[SOGGA] Ir4CuAl5 (P4/mmm, No. 123) (remark: doubtful: it includes the strain energy of another functional's geometry): energy of formation = -0.78 eV per atom
[LDA] Ir4PtAl5 (P4/mmm, No. 123) (remark: doubtful: it includes the strain energy of another functional's geometry): energy of formation = -0.98 eV per atom
[PBEsol+D3(BJ)] dicalcium stannate (Pbam, No. 55) (remark: doubtful: it includes the strain energy of another functional's geometry): energy of formation = -2.69 eV per atom
[SCAN+rVV10] B3P2As (P3m1) (remark: doubtful: it includes the strain energy of another functional's geometry): energy of formation = -0.36 eV per atom
[WC] Ca4Ga2N (I4_1/amd, No. 141) (remark: doubtful: it includes the strain energy of another functional's geometry): energy of formation = -0.76 eV per atom
[vdW-DF3-opt1] perovskite SrHfS3 (Pnma) (remark: doubtful: it includes the strain energy of another functional's geometry): energy of formation = -2.02 eV per atom
[r²SCAN] LaRh2CoGa4 (R-3m, No. 166): energy of formation = -0.62 eV per atom
[AM05] Ta2MoZnGa (Pmc21) (remark: doubtful: it includes the strain energy of another functional's geometry): energy of formation = -0.10 eV per atom
[HSE06+D3(BJ)] AuBi2F12 (P-1, No. 2) (remark: doubtful: it includes the strain energy of another functional's geometry): energy of formation = -1.52 eV per atom
[LDA] Sr2SnO4 (P42/ncm) (remark: doubtful: it includes the strain energy of another functional's geometry): energy of formation = -2.79 eV per atom
[r²SCAN] NbV5IrAu (Pmm2): energy of formation = -0.28 eV per atom
[PET-OMat-S (machine-learned potential)] LaNiIn (P-62m, No. 189): energy of formation = -0.49 eV per atom
[PET-OMAD-S (machine-learned potential)] Pd3C (P6_322, No. 182): energy of formation = 0.14 eV per atom
[LDA] Ta2Pd4Au3 (C2/m, No. 12) (remark: doubtful: it includes the strain energy of another functional's geometry): energy of formation = -0.37 eV per atom
[r²SCAN] NbV3O10 (P1, No. 1): energy of formation = -2.58 eV per atom
[mBEEF] ordered Mg0.5Zn0.5O (P4/nmm, No. 129) (remark: doubtful: it includes the strain energy of another functional's geometry): energy of formation = -2.22 eV per atom